DFT-HSE06 run on PSN (Pb₂ScNbO₆) in P4/mmm, no. 123 (remark: doubtful) finished: electron band mass = 0.46 m_e
DFT-HSE06 run on AlGa₂InAs₄ in Amm2, no. 38 finished: calculated direct band gap = 1.197 eV
DFT-r2SCAN run on Ru₂MoMn₃ in P4/mmm, no. 123 (remark: doubtful) finished: volumetric mass density = 9.312 g/cm^3, mean nearest-neighbor separation = 2.608 Å, lattice parameter a = 3.052 Å, unit-cell parameter c = 8.859 Å, mean Mn-site bond distance (CN = 8) = 2.615 Å
DFT-r2SCAN run on magnesium carbodiimide (MgCN₂) in R3̄m, no. 166, [112̄0] axis strained uniaxially by -1.6% finished: calculated electronic band gap = 4.13 eV
DFT (LDA) run on Pd₁₀TaHf in C2/m, no. 12 finished: near-Fermi-level density of states (DOS, window half-width ≈ 0.4 eV) = 0.537 states/eV per atom
GFN1-xTB (tight binding) run on In₃BP₃As in Amm2, no. 38 (remark: without LO-TO splitting) finished: highest-frequency Γ mode without LO–TO splitting = 503 1/cm
HISS+SOC run on Mg4SeTe3 in I-42m finished: calculated electronic band gap = 3.21 eV
PBEsol on HSE06 bands with spin–orbit coupling run on Ga₂InP₃ in P3m1, no. 156 finished: in-plane (ab) hole mobility at 300 K = 272.1 cm²/(V s), c-axis hole mobility at 300 K = 72.27 cm²/(V s), μp (∥ strained plane, avg., 300 K) = 272.1 cm²/(V s), out-of-plane hole mobility at 300 K (normal to the strain plane) = 72.27 cm²/(V s)
DFT-HSE06 run on KInSTe in Cc (remark: without LO-TO splitting) finished: highest-frequency Γ mode without LO–TO splitting = 336 1/cm
DFT-PBEsol run on AlGa₄InAs₆ in P3m1, no. 156 (remark: doubtful) finished: phonon thermal conductivity along the c-axis at 300 K = 10.79 W/m-K
DD-r2SCANH run on LaH₂I in P3̄m1, no. 164, [112̄0], [0001] shear strain component = +1.8% finished: calculated direct band gap = 4.085 eV
DFT-PBEsol run on Sn₇S₃Se₄ in R3m, no. 160 finished: formation energy = -0.46 eV per atom